Simulation summary

* Mo (Im-3m), cleavage through a sheet of As on Mo sites in the (100) plane, 2.52 As per nm² or 1 per 4 primitive cells of the plane, neutral cell, cut between atomic planes 1.58 Å apart: r2SCAN (remark: r2SCAN probably overstates the clean faces' magnetism) decohesion energy without relaxation at a separation of 0.25 Å beyond the equilibrium interplanar spacing 0.427 J/m2, decohesion energy without relaxation at a separation of 0.45 Å beyond the equilibrium interplanar spacing 1.092 J/m2, decohesion energy without relaxation at a separation of 0.58 Å beyond the equilibrium interplanar spacing 1.575 J/m2, decohesion energy without relaxation at a separation of 0.65 Å beyond the equilibrium interplanar spacing 1.838 J/m2, decohesion energy without relaxation at a separation of 0.9 Å beyond the equilibrium interplanar spacing 2.736 J/m2, decohesion energy without relaxation at a separation of 1.4 Å beyond the equilibrium interplanar spacing 4.188 J/m2
* cubic TiN (Fm-3m, cubic), cleavage through a sheet of Si on N sites in the (100) plane, 2.79 Si per nm² or 1 per 4 primitive cells of the plane, neutral cell, cut between atomic planes 2.12 Å apart, with Ti and N outermost on both sides: r2SCAN decohesion energy without relaxation at a separation of 0.25 Å beyond the equilibrium interplanar spacing 0.391 J/m2, decohesion energy without relaxation at a separation of 0.38 Å beyond the equilibrium interplanar spacing 0.726 J/m2, decohesion energy without relaxation at a separation of 0.45 Å beyond the equilibrium interplanar spacing 0.910 J/m2, decohesion energy without relaxation at a separation of 0.65 Å beyond the equilibrium interplanar spacing 1.397 J/m2, decohesion energy without relaxation at a separation of 0.9 Å beyond the equilibrium interplanar spacing 1.867 J/m2, decohesion energy without relaxation at a separation of 1.4 Å beyond the equilibrium interplanar spacing 2.404 J/m2
* cubic CoSi2 (Fm-3m, cubic), cleavage through a sheet of Hf on Co sites in the (111) plane, fluorite-type structure, 2.05 Hf per nm² or 1 per 4 primitive cells of the plane, neutral cell, cut between atomic planes 1.53 Å apart, with Si outermost on both sides: r2SCAN decohesion energy for complete rigid separation 3.208 J/m2
* AuSn (P63/mmc), cleavage on the (10-10) plane, NiAs-type structure, cut between atomic planes 1.26 Å apart, with Sn outermost on both sides: r2SCAN decohesion energy without relaxation at a separation of 1.4 Å beyond the equilibrium interplanar spacing 0.914 J/m2, decohesion energy without relaxation at a separation of 1.9 Å beyond the equilibrium interplanar spacing 1.085 J/m2, decohesion energy without relaxation at a separation of 2.6 Å beyond the equilibrium interplanar spacing 1.211 J/m2, decohesion energy without relaxation at a separation of 3.6 Å beyond the equilibrium interplanar spacing 1.274 J/m2, decohesion energy for complete rigid separation 1.302 J/m2